DFT results

A Se dopant on an O site (next to 2 Ru and 1 W) in orthorhombic RuWO$_{5}$ [Amm2, orthorhombic] (1 of 20 replaced) was studied in HSEsol (remark: doubtful: the cells may differ in a second way, such as a distortion that only some of them made, so their differences needn't come from the stated change), where its electronic density of states near the Fermi level (within about 0.4 eV) equals 0.083 states/eV per atom.

Ag substituting for Pt in SrPtAl6 [P4/mmm] (1 in 4) was studied in LDA, where its electronic density of states near the Fermi level (within about 0.4 eV) equals 0.292 states/eV per atom.

Zn substituting for Ga in NbAgGa2 [P4/mmm] (1 in 16) was studied in PBEsol, where its electronic density of states near the Fermi level (within about 0.4 eV) equals 0.327 states/eV per atom.

An In dopant on a Ga site in orthorhombic MnGa$_{2}$SbO$_{8}$ [Cmmm, orthorhombic] (1 of 4 replaced) was studied in MS-PBEl, where its electronic density of states near the Fermi level (within about 0.4 eV) equals 0.295 states/eV per atom, its spin polarisation near the Fermi level equals 65.79 %, its total spin magnetic moment of the cell equals 4.012 μB and its maximum atom-resolved spin moment equals 2.562 μB.

Ba substituting for Sr in Sr2CuO3 [Immm] (1 in 10) was studied in PBEsol, where its electronic density of states near the Fermi level (within about 0.4 eV) equals 0.125 states/eV per atom.

Within N12, a Si dopant on a Se site (site 1 of 2) in monoclinic TaSe$_{2}$ (tantalum diselenide) [Cm, monoclinic] (1 of 24 replaced) is found to have an electronic density of states near the Fermi level (within about 0.4 eV) of 0.521 states/eV per atom.

A neutral Cu-on-Mo antisite in trigonal MoCu$_{2}$Al$_{6}$ [P$\bar{3}$m1, trigonal] (36-atom host supercell) was studied in mBEEF, where its electronic density of states near the Fermi level (within about 0.4 eV) equals 0.365 states/eV per atom.

A neutral vacancy on the Se sublattice (next to 3 Cu and 1 In) in monoclinic Cu$_{2}$InSe$_{2}$S [Cc, monoclinic] (36-atom host supercell) was studied in HSE06, where its electronic density of states near the Fermi level (within about 0.4 eV) equals 0.336 states/eV per atom.

trigonal Mn$_{9}$Si$_{2}$Ge [P$\bar{3}$m1, trigonal] was studied in PBEsol, where its electronic density of states near the Fermi level (within about 0.4 eV) equals 1.128 states/eV per atom, its spin polarisation near the Fermi level equals 51.52 %, its shear modulus (VRH average) equals 77.02 GPa, its E$_{VRH}$ equals 208.0 GPa, its maximum atom-resolved spin moment equals 1.633 μB and its excess enthalpy over a mechanical mixture of Pm$\bar{3}$m Mn$_{3}$Ge and Pm$\bar{3}$m Mn$_{3}$Si equals 2.045 meV per atom.

An Au dopant on a Cd site in cubic NiCd$_{3}$ [Pm$\bar{3}$m, cubic] (x_Au = 16.7%) was studied in revTPSS, where its electronic density of states near the Fermi level (within about 0.4 eV) equals 0.469 states/eV per atom.

Within EV93, a neutral O interstitial defect in orthorhombic SnGe$_{9}$ [Imm2, orthorhombic] (30-atom host supercell) is found to have an electronic density of states near the Fermi level (within about 0.4 eV) of 0.018 states/eV per atom.

Within r²SCAN+rVV10, orthorhombic Y$_{2}$Pd$_{4}$GaGe$_{3}$ [C222, orthorhombic] is found to have an electronic density of states near the Fermi level (within about 0.4 eV) of 0.464 states/eV per atom.

Within HSE06, a neutral In-on-Ca antisite (14-fold site) in orthorhombic Ca$_{5}$InGa$_{2}$ [Fmmm, orthorhombic] (32-atom host supercell) is found to have an electronic density of states near the Fermi level (within about 0.4 eV) of 0.509 states/eV per atom.

Within PBEsol, a Bi dopant on a Sb site in trigonal La$_{6}$RhSb$_{2}$ [P31m, trigonal] (1 of 6 replaced) is found to have an electronic density of states near the Fermi level (within about 0.4 eV) of 1.177 states/eV per atom.

Within PBEsol, an As dopant on an O site (site 2 of 2) in tetragonal Cu$_{4}$O$_{3}$ [I4$_{1}$/amd, tetragonal] (x_As = 8.33%) is found to have an electronic density of states near the Fermi level (within about 0.4 eV) of 0.381 states/eV per atom, a spin polarisation near the Fermi level of 0.20 %, a total spin magnetic moment of the cell of 1.849 μB and a maximum atom-resolved spin moment of 0.311 μB.

Within HISS, PtPd4Cu3 [Pmma] is found to have an electronic density of states near the Fermi level (within about 0.4 eV) of 0.387 states/eV per atom.

Within LDA, a neutral Ta interstitial in TaMoSSe3 [P3m1] (48-atom cell) is found to have an electronic density of states near the Fermi level (within about 0.4 eV) of 0.338 states/eV per atom.

Within r²SCAN+SOC, an Al dopant on a Si site in tetragonal MgLaRhSi$_{2}$ [I$\bar{4}$m2, tetragonal] (1 of 10 replaced) is found to have an electronic density of states near the Fermi level (within about 0.4 eV) of 0.525 states/eV per atom.

Within HSEsol, a Sn dopant on an In site in tetragonal BaIn$_{2}$Sb [P4mm, tetragonal] (1 of 16 replaced) is found to have an electronic density of states near the Fermi level (within about 0.4 eV) of 0.269 states/eV per atom.

Within PBEsol, a neutral vacancy on the Sc sublattice (12-fold site) in orthorhombic Sc$_{5}$Ga$_{2}$Te [Fmmm, orthorhombic] (32-atom host supercell) is found to have an electronic density of states near the Fermi level (within about 0.4 eV) of 1.170 states/eV per atom.

Cr1 Fe1 Pt6 [No. 123] was studied in MS-B86bl, where its electronic density of states near the Fermi level (within about 0.4 eV) equals 0.967 states/eV per atom, its spin polarisation near the Fermi level equals 24.11 % and its maximum atom-resolved spin moment equals 3.466 μB.

cubic MgNbFeNi [F$\bar{4}$3m, cubic] was studied in BEEF-vdW, where its electronic density of states near the Fermi level (within about 0.4 eV) equals 0.887 states/eV per atom.

Within LDA, a neutral vacancy on the Zr sublattice in tetragonal ZrNi$_{4}$P$_{2}$ [P4$_{2}$/mnm, tetragonal] (28-atom host supercell) is found to have an electronic density of states near the Fermi level (within about 0.4 eV) of 0.697 states/eV per atom.

Ba2UCoO6 [Fm-3m] was studied in LDA+U (remark: doubtful), where its electronic density of states near the Fermi level (within about 0.4 eV) equals 0.439 states/eV per atom and its spin polarisation near the Fermi level equals -68.39 %.

Cu2GeSe3 [P31m] was studied in PBEsol+D3(BJ), where its electronic density of states near the Fermi level (within about 0.4 eV) equals 0.461 states/eV per atom.

Within optB88-vdW, Ir substituting for Rh in MgZrRh [Pnma] (1 in 8) is found to have an electronic density of states near the Fermi level (within about 0.4 eV) of 0.597 states/eV per atom.

cubic TaNbW$_{2}$ [F$\bar{4}$3m, cubic] was studied in BLYP, where its electronic density of states near the Fermi level (within about 0.4 eV) equals 0.673 states/eV per atom.

In2AlPAs2 [P-3m1] was studied in AM05, where its electronic density of states near the Fermi level (within about 0.4 eV) equals 0.451 states/eV per atom.

Within r²SCAN+SOC, a Pd dopant on an Ag site in tetragonal Ba$_{4}$AgZn [P4/mmm, tetragonal] (x_Pd = 25%) is found to have an electronic density of states near the Fermi level (within about 0.4 eV) of 0.968 states/eV per atom.

Within HSE06, Pd6Ge2S [P31m] is found to have an electronic density of states near the Fermi level (within about 0.4 eV) of 0.313 states/eV per atom.

A Bi dopant on a Sb site in triclinic Ni$_{2}$Sn$_{2}$Sb [P$\bar{1}$, triclinic] (1 of 6 replaced) was studied in HSE06, where its electronic density of states near the Fermi level (within about 0.4 eV) equals 0.335 states/eV per atom.

monoclinic MoW$_{3}$Te$_{8}$ [Pm, monoclinic] was studied in HSE06+D3(BJ), where its electronic density of states near the Fermi level (within about 0.4 eV) equals 0.188 states/eV per atom.